Simulation summary

When Rb4Ge(P2S6)2 (monoclinic) is measured, the band gap is 3.0 eV. We ran DFT-HSE06 on Rb4Ge(P2S6)2 [C2/c, #15] and found that its calculated E_g^dir is 3.20 eV and its calculated band gap with SOC is 3.16 eV.

When intermetallic CaMg4Zn2 [Cmmm, #65] is calculated with DFT-r2SCAN, the nearest-neighbour spacing d(Zn–Zn) is 2.45 Å, the shortest Mg–Zn bond length is 2.76 Å and the shortest Ca–Zn bond length is 3.30 Å.

When yttrium copper germanide (Y2CuGe) [Amm2, #38] is calculated with DFT-r2SCAN, the L* is 74, the a* is -2, the b* coordinate in CIELAB colour space is 10 and the chroma in the CIE L*a*b* colour space is 10.

We ran DFT-r2SCAN on barium gallium silicide (Ba5Ga5Si) [P-6m2, #187] and found that its D(E_F) is 0.44 per eV per atom.

When intermetallic LaPtGa6 [P4/mmm, #123] is calculated with DFT-r2SCAN, the real dielectric function ε_1(633 nm) is 1.7 and the imaginary part of the dielectric function at 633 nm is 24.

We ran DFT-r2SCAN on intermetallic La3Pt8Bi [R3m, #160] and found that its D(E_F) is 0.49 per eV per atom.

When V6WAl [Pm-3] is calculated with DFT-r2SCAN, the average V Bader charge is 0.35 e, the average W Bader charge is -1.72 e and the average Al Bader charge is -0.40 e.

We ran r²SCAN+SOC on Hg3(SeO4)(TeO3)2 [P21, #4] and found that its valence-band spin splitting is 18 meV, its VB spin-splitting coefficient α is 0.15 eV Å, its magnitude of the conduction-band spin splitting is 0.00 meV and its conduction band spin splitting parameter α_c is 0.07 eV Å.

We ran DFT-r2SCAN on CdAl2Se2S2 [C2, #5] and found that its mean Cd Bader volume is 20.7 Å^3, its mean Al Bader volume is 5.7 Å^3, its mean Se Bader volume is 36.5 Å^3 and its mean S Bader volume is 32.7 Å^3.

When Ag6SiO4(SO4) [I41/amd, #141] is calculated with HSE06+SOC, the hole effective mass along the heaviest direction is 1.4 m_0, the hole density-of-states effective mass is 1.2 m_0 and the effective density of states at the valence band edge at 300 K is 3.4e+19 per cm³.

We ran DFT-r2SCAN on PuMn2 [R-3m] and found that its formation energy from the elements is -0.12 eV atom⁻¹.

We ran r²SCAN+U on cobalt aluminum oxide (Co2AlO4) [Imma, #74] and found that its electron effective mass along the c axis is 0.77 m_0, its electron effective mass along b is 1.1 m_0 and its a-axis electron effective mass is 1.2 m_0.

We ran DFT-r2SCAN on K3Np(PO4)2 [P21/m, #11] and found that its V/N is 14.4 Å3/atom.

We ran DFT-r2SCAN on intermetallic BaCu2In5 [Immm, #71] and found that its V/N is 23.7 Å3/atom.

We ran r²SCAN+rVV10 on SrAs2 [P21/m] and found that its nearest-neighbour spacing d(As–As) is 2.51 Å and its shortest Sr–As bond length is 3.16 Å.

When rubidium sodium indium oxide (Rb2Na3InO4) [Pnnm, #58] is calculated with DFT-r2SCAN, the Rb 4p orbital occupancy per atom is 5.9, the occupied Rb 4p band centre relative to the VBM is -10.15 eV, the In 5s orbital occupancy per atom is 0.8, the occupied In 5s band centre relative to the VBM is -5.26 eV, the In 5p orbital occupancy per atom is 0.9 and the occupied In 5p band centre relative to the VBM is -1.61 eV.

We ran r²SCAN+rVV10 on C6H6IN [P32, #145] and found that its EFG V_zz (N) is -8.23 ×10²¹ V/m², its N-site field-gradient asymmetry parameter is 0.31, its absolute value of the nuclear quadrupole coupling constant of nitrogen is 4.07 MHz, its highest ν_NQR(N) is 3.36 MHz, its EFG V_zz (I) is 103 ×10²¹ V/m² and its I-site field-gradient asymmetry parameter is 0.03.

When intermetallic La2Pt3InGa4 [P-4m2, #115] is calculated with DFT-r2SCAN, the V/N is 20.3 Å3/atom.

We ran DFT-r2SCAN on intermetallic TiMnAu4 [P4/mmm, #123] and found that its Ti 3d orbital occupancy per atom is 2.9, its centroid of the occupied Ti 3d PDOS (E_F = 0) is -2.05 eV, its Mn 3d orbital occupancy per atom is 5.5, its centroid of the occupied Mn 3d PDOS (E_F = 0) is -3.34 eV, its Au 5d orbital occupancy per atom is 9.7 and its centroid of the occupied Au 5d PDOS (E_F = 0) is -4.96 eV.

When C4H14Al2N2O10P2 [P21/c] is calculated with r²SCAN+rVV10, the band-gap shift per unit pressure is 125 meV/GPa, the calculated band gap volume deformation potential is -3.65 eV, the calculated direct band gap deformation potential ∂E_g,dir/∂ln V is -3.65 eV and the inverse volume compressibility is 29.3 GPa.

When MgPtCuIn [F-43m] is calculated with DFT-r2SCAN, the Pt 5d orbital occupancy per atom is 9.3, the centroid of the occupied Pt 5d PDOS (E_F = 0) is -3.49 eV, the Cu 3d orbital occupancy per atom is 9.8, the centroid of the occupied Cu 3d PDOS (E_F = 0) is -3.19 eV, the In 5s orbital occupancy per atom is 1.3 and the centroid of the occupied In 5s PDOS (E_F = 0) is -6.65 eV.

When Mn5OF11 [P1, #1] is calculated with r²SCAN+U, the magnetic polarization J is 1.13 T.

We ran DFT-r2SCAN on Ca6(Te2O6)(TeO3)2Br4 [C2/m, #12] and found that its Te 5s orbital occupancy per atom is 1.3, its occupied Te 5s band centre relative to the VBM is -8.00 eV, its Te 5p orbital occupancy per atom is 2.0, its occupied Te 5p band centre relative to the VBM is -4.00 eV, its Br 4p orbital occupancy per atom is 5.7 and its occupied Br 4p band centre relative to the VBM is -1.21 eV.

Measurements on YMg (Pm-3m) find a shear modulus of 26.8 GPa (Voigt average from measured stiffnesses) and a bulk modulus of 42 GPa (Voigt average from measured stiffnesses). When CsCl-type YMg is calculated with DFT-r2SCAN, the rigidity modulus is 25.6 GPa, the elastic modulus is 64.3 GPa, the transverse contraction ratio is 0.26, the volumetric mass density is 3.39 g/cm^3, the inverse volume compressibility is 44.2 GPa and the elastic anisotropy index Aᵁ is 2.6.

We ran DFT-r2SCAN on Y3PdAg2 [P4/mmm] and found that its R(450 nm) is 32 %, its R(550 nm) is 40 %, its R(633 nm) is 51 % and its R(650 nm) is 54 %.

We ran DFT-r2SCAN on intermetallic SrIrCu2 [R3m, #160] and found that its R(450 nm) is 51 %, its R(550 nm) is 49 %, its R(633 nm) is 47 % and its R(650 nm) is 48 %.

When thallium uranium telluride (Tl3UTe4) [P2/c, #13] is calculated with r²SCAN+rVV10, the V/N is 35.9 Å3/atom.

When intermetallic Ni3Pt [Pmmn, #59] is calculated with DFT-r2SCAN, the V/N is 11.9 Å3/atom.

When Rb2PaO4 [I4/mmm] is calculated with DFT-HSE06, the maximum absolute local magnetic moment on O (atomic-sphere integration) is 0.32 Bohr magnetons and the maximum absolute local magnetic moment on Pa (atomic-sphere integration) is 0.13 Bohr magnetons.

When strontium bismuth indium sulfide (Sr2BiInS5) [Cmc21, #36] is calculated with r²SCAN+rVV10, the Pugh's ratio B/G is 1.91, the speed of sound (longitudinal) is 4.15 km s⁻¹, the shear sound velocity is 2.31 km s⁻¹, the Debye sound velocity v_D is 2.57 km s⁻¹, the T_Debye is 262 K and the minimum lattice thermal conductivity κ_min is 0.57 W/m·K.

When intermetallic Fe2Ni3Pd3 [Pmmm, #47] is calculated with DFT-r2SCAN, the net magnetic moment μ is 1.25 μB per atom.

When intermetallic CrFePd14 [P4/mmm, #123] is calculated with DFT-r2SCAN, the site-resolved magnetic moment (Cr) is -3.28 Bohr magnetons and the site-resolved magnetic moment (Fe) is 3.60 Bohr magnetons.